Calculated properties

According to r2SCAN+rVV10, a supported In_3 cluster on W(110) with a half-monolayer (2×1) adlayer of O in 3-fold hollows (lowest flat-lying form) has a d_min(In-In) in the cluster of 3.06 Å, a min. distance to a surface oxygen atom of 2.61 Å, a qB(cluster) of 1.01 e, a sum of the Hirshfeld spin moments of the cluster atoms of 0.0 μ_B and an adhesion energy relative to the free cluster frozen in its supported geometry (positive = bound) of 5.76 eV.